DFT (LDA) gives an atomically thin sheet of BiSbTe$_{3}$ (+3% biaxial strain in its plane) an avg. NN distance r$_{NN}$ of 3.051 Å, a distance between the outermost atomic planes of 7.168 Å, a minimum first-shell coordination distance d$_{min}$ of Bi of 3.046 Å and a distance from bismuth to the furthest atom in its first coordination sphere of 3.223 Å.
DFT-PBE gives an atomically thin sheet of BaF$_{8}$PbSn$_{2}$ (-1.5% biaxial strain in its plane) an avg. NN distance r$_{NN}$ of 2.232 Å, a distance between the outermost atomic planes of 6.625 Å, a minimum first-shell coordination distance d$_{min}$ of Sn of 2.045 Å and a distance from tin to the furthest atom in its first coordination sphere of 2.257 Å.
DFT-PBEsol gives F$_{2}$Pb in P2$_{1}$2$_{1}$2$_{1}$ (+4.5% shear strain between [100] and [010]) an avg. NN distance r$_{NN}$ of 2.311 Å, a minimum first-shell coordination distance d$_{min}$ of Pb of 2.296 Å and a distance from lead to the furthest atom in its first coordination sphere of 2.705 Å.
DFT-PBE gives Ni$_{2}$PdPt in P2/m (on the lattice of CoPtNi2) an avg. NN distance r$_{NN}$ of 2.579 Å and a mean distance between the palladium site and the 12 closest atoms of 2.592 Å.
DFT-PBEsol predicts that an atomically thin sheet of SSb$_{2}$Te$_{2}$ (+1.5% biaxial strain in its plane) has an avg. NN distance r$_{NN}$ of 2.899 Å, a distance between the outermost atomic planes of 6.982 Å, a minimum first-shell coordination distance d$_{min}$ of Sb of 2.699 Å and a distance from antimony to the furthest atom in its first coordination sphere of 3.137 Å.
PBE+D3(BJ) gives Hf$_{3}$S$_{4}$Se$_{2}$ in P$\bar{3}$m1 (+1.5% biaxial strain in the (0001) plane, other dimensions held) an avg. NN distance r$_{NN}$ of 2.577 Å, a minimum first-shell coordination distance d$_{min}$ of Se of 2.677 Å and a distance from selenium to the furthest atom in its first coordination sphere of 2.677 Å.
PBE+D3(BJ) gives HfPtS$_{2}$Se$_{2}$ in P2/m (+1.12% shear strain between [001] and [010]) an avg. NN distance r$_{NN}$ of 2.491 Å, a minimum first-shell coordination distance d$_{min}$ of Hf of 2.545 Å and a distance from hafnium to the furthest atom in its first coordination sphere of 2.658 Å.
PBE+D3(BJ) gives S$_{6}$Sn$_{2}$V in P$\bar{3}$m1 (+2% biaxial strain in the (0001) plane, other dimensions held) an avg. NN distance r$_{NN}$ of 2.528 Å, a minimum first-shell coordination distance d$_{min}$ of S of 2.441 Å and a distance from sulfur to the furthest atom in its first coordination sphere of 2.573 Å.
DFT-PBE gives orthorhombic KNbO$_{3}$ (+4.5% shear strain between [001] and [010]) an avg. NN distance r$_{NN}$ of 2.076 Å, a minimum first-shell coordination distance d$_{min}$ of K of 2.771 Å and a distance from potassium to the furthest atom in its first coordination sphere of 3.055 Å.
DFT-PBEsol predicts that CdSSeZn in P3m1 (-2.4% uniaxial strain along [0001], other dimensions held) has an avg. NN distance r$_{NN}$ of 2.420 Å, a minimum first-shell coordination distance d$_{min}$ of Cd of 2.482 Å and a distance from cadmium to the furthest atom in its first coordination sphere of 2.558 Å.
DFT-PBEsol gives rutile-type O$_{2}$Zr (+1% biaxial strain in the (001) plane, other dimensions held) an avg. NN distance r$_{NN}$ of 2.107 Å, a minimum first-shell coordination distance d$_{min}$ of O of 2.107 Å and a distance from oxygen to the furthest atom in its first coordination sphere of 2.120 Å.
DFT-PBE gives La$_{5}$O$_{9}$Y in P3m1 (+2.25% shear strain between [0001] and [1-100]) an avg. NN distance r$_{NN}$ of 2.397 Å, a minimum first-shell coordination distance d$_{min}$ of La of 2.340 Å and a distance from lanthanum to the furthest atom in its first coordination sphere of 2.816 Å.
DFT-PBEsol gives CGe$_{3}$Si$_{2}$ in Cm (+3% shear strain between [001] and [010]) an avg. NN distance r$_{NN}$ of 2.118 Å, a minimum first-shell coordination distance d$_{min}$ of C of 1.886 Å and a distance from carbon to the furthest atom in its first coordination sphere of 2.120 Å.
DFT-PBE gives B2 AlNi in Pm-3m (+4.5% biaxial strain in the (111) plane, other dimensions held) an avg. NN distance r$_{NN}$ of 2.505 Å, a minimum first-shell coordination distance d$_{min}$ of Ni of 2.505 Å and a distance from nickel to the furthest atom in its first coordination sphere of 2.606 Å.
DFT-PBEsol gives CuMn$_{2}$NiSb$_{2}$ in R3m (+1.6% uniaxial strain along [0001], other dimensions held) an avg. NN distance r$_{NN}$ of 2.547 Å, a minimum first-shell coordination distance d$_{min}$ of Sb of 2.546 Å and a distance from antimony to the furthest atom in its first coordination sphere of 2.954 Å.
PBE+D3(BJ) gives Mo2SSe3 in P3m1 (+3% shear strain between [1-100] and [11-20]) an avg. NN distance r$_{NN}$ of 2.474 Å, a minimum first-shell coordination distance d$_{min}$ of S of 2.401 Å and a distance from sulfur to the furthest atom in its first coordination sphere of 2.423 Å.
DFT-PBEsol predicts that O$_{5}$STi in Pnma (+2% uniaxial strain along [010], other dimensions held) has an avg. NN distance r$_{NN}$ of 1.565 Å, a minimum first-shell coordination distance d$_{min}$ of O of 1.463 Å and a distance from oxygen to the furthest atom in its first coordination sphere of 1.797 Å.
DFT-PBEsol gives C$_{5}$MoSi$_{4}$ in P3m1 (+2.4% uniaxial strain along [11-20], other dimensions held) an avg. NN distance r$_{NN}$ of 1.910 Å, a minimum first-shell coordination distance d$_{min}$ of C of 1.894 Å and a distance from carbon to the furthest atom in its first coordination sphere of 2.096 Å.
DFT-PBE gives RuCu in C2/m (on the lattice of NiCu) an avg. NN distance r$_{NN}$ of 2.426 Å and a mean distance between the ruthenium site and the 12 closest atoms of 2.525 Å.
PBE+D3(BJ) predicts that HfReS$_{2}$Se$_{2}$ in P3m1 (on the lattice of MoReS2Se2) has an avg. NN distance r$_{NN}$ of 2.483 Å and a mean distance between the hafnium site and the 6 closest atoms of 2.567 Å.
DFT-PBE predicts that an atomically thin sheet of InNb$_{2}$S$_{4}$ScSe$_{4}$ (+4% biaxial strain in its plane) has an avg. NN distance r$_{NN}$ of 2.498 Å, a distance between the outermost atomic planes of 3.046 Å, a minimum first-shell coordination distance d$_{min}$ of S of 2.326 Å and a distance from sulfur to the furthest atom in its first coordination sphere of 2.861 Å.
DFT-PBEsol predicts that NiPd$_{2}$PtSi$_{4}$ in Pm (+3% uniaxial strain along [010], other dimensions held) has an avg. NN distance r$_{NN}$ of 2.387 Å, a minimum first-shell coordination distance d$_{min}$ of Pt of 2.366 Å and a distance from platinum to the furthest atom in its first coordination sphere of 2.874 Å.
DFT-PBE gives Hf$_{3}$Si$_{4}$Zr in Pmm2 (on the lattice of ZrTi3Si4) an avg. NN distance r$_{NN}$ of 2.626 Å and a mean distance between the Hf site and its first-shell neighbors of 2.832 Å.
DFT-PBE predicts that BiMgSbSc in P4/nmm (on the lattice of LaMgBiSb) has an avg. NN distance r$_{NN}$ of 3.134 Å and a mean distance between the scandium site and the 12 closest atoms of 3.584 Å.
DFT-PBE predicts that SSeTi$_{2}$ in Imm2 (+1.5% biaxial strain in the (100) plane, other dimensions held) has an avg. NN distance r$_{NN}$ of 2.551 Å, a minimum first-shell coordination distance d$_{min}$ of Ti of 2.544 Å and a distance from titanium to the furthest atom in its first coordination sphere of 2.600 Å.
PBE+D3(BJ) predicts that HfS$_{3}$Se$_{3}$Sn$_{2}$ in P3m1 (on the lattice of TiSn2S3Se3) has an avg. NN distance r$_{NN}$ of 2.602 Å and a mean distance between the hafnium site and the 6 closest atoms of 2.602 Å.
r²SCAN+D3(BJ) predicts that Sb8Se3Te in P3m1 (on the lattice of Bi8Se3Te) has an avg. NN distance r$_{NN}$ of 2.931 Å and a mean distance between the antimony site and the 6 closest atoms of 3.183 Å.
DFT-PBE gives GaP in P6$_{3}$mc (on the lattice of InP) an avg. NN distance r$_{NN}$ of 2.577 Å and a mean distance between the gallium site and the 4 closest atoms of 2.581 Å.
DFT-PBEsol gives Bi$_{2}$SnZn in R3m (+3% shear strain between [11-20] and [0001]) an avg. NN distance r$_{NN}$ of 2.772 Å, a minimum first-shell coordination distance d$_{min}$ of Zn of 2.675 Å and a distance from zinc to the furthest atom in its first coordination sphere of 2.832 Å.
DFT (r2SCAN) predicts that Ba3HfZr2O9 in P4/mmm (on the lattice of Ba3HfTi2O9) has an avg. NN distance r$_{NN}$ of 2.196 Å and a mean distance between the zirconium site and the 6 closest atoms of 2.033 Å.
DFT-PBE predicts that Mo$_{2}$NbW in Pm (+3% biaxial strain in the (001) plane, other dimensions held) has an avg. NN distance r$_{NN}$ of 2.761 Å, a minimum first-shell coordination distance d$_{min}$ of Nb of 2.755 Å and a distance from niobium to the furthest atom in its first coordination sphere of 2.881 Å.
rev-vdW-DF2 gives Ge4SSe2Te in Pm (+2% uniaxial strain along [100], other dimensions held) an avg. NN distance r$_{NN}$ of 2.558 Å, a minimum first-shell coordination distance d$_{min}$ of S of 2.412 Å and a distance from sulfur to the furthest atom in its first coordination sphere of 2.518 Å.